DFT results

According to r2SCAN+rVV10, rhombohedral TlBaSCl (R3m, rhombohedral) has a hole mass (in the ab plane) of 2.0 m_e and a hole mass (along c) of 1.3 m_e.
At the r2SCAN meta-GGA level, monoclinic BaSr(CO3)2 (C2/c, monoclinic) shows a mean Bader charge (Ba) of 1.68 e, a mean Bader charge (Sr) of 1.70 e, a mean Bader charge (C) of 2.34 e and a mean Bader charge (O) of -1.34 e.
At the r2SCAN+rVV10 level, orthorhombic RbDy2Ag3Te5 (Cmcm, orthorhombic) shows a mean Bader charge (Rb) of 0.80 e, a mean Bader charge (Ag) of 0.10 e, a mean Bader charge (Dy) of 1.78 e and a mean Bader charge (Te) of -0.93 e.
According to r2SCAN meta-GGA, SrAu3Ge2 (C2/m) has a states at the Fermi level of 0.37 per eV per atom.
At the r2SCAN meta-GGA level, alpha-Lu2Si2O7 shows a nearest neighbours (Si–O) of 1.60 Å and a nearest neighbours (Lu–O) of 2.15 Å.
According to r2SCAN meta-GGA, trigonal BiGaTeO6 (P-31c, trigonal) has a hole mass (in the ab plane) of 0.81 m_e and a hole mass (along c) of 0.50 m_e.
According to r2SCAN+rVV10, Zr2Sb2S7 (Imm2) has a calculated band gap of 1.10 eV.
According to r2SCAN+rVV10, triclinic CsPuHBr6 (P1, triclinic) has an electron density of states mass of 13 m_e, an effective density of conduction states at 300 K of 1.2e+21 per cm³, a distance to the next conduction band of its spin of 0.22 eV, a hole mass of 5.5 m_e, a hole density of states mass of 4.7 m_e and an effective density of valence states at 300 K of 2.6e+20 per cm³.